Simulation summary

CaSrNI (space group P6_3mc, No. 186) by PBEsol => GH 30.96 GPa, aggregate Young's modulus Y (VRH) 77.28 GPa, elastic stiffness constant C11 99.24 GPa, elastic stiffness constant C12 35.51 GPa, elastic stiffness constant C13 24.64 GPa
In2Ti6N (space group Fm-3m, No. 225) by PET-OMAD-S (machine-learned potential) => GH 49.23 GPa, aggregate Young's modulus Y (VRH) 130.6 GPa, elastic stiffness constant C11 165.9 GPa, elastic stiffness constant C12 105.5 GPa, elastic stiffness constant C44 68.27 GPa, Hill-averaged Poisson ratio 0.327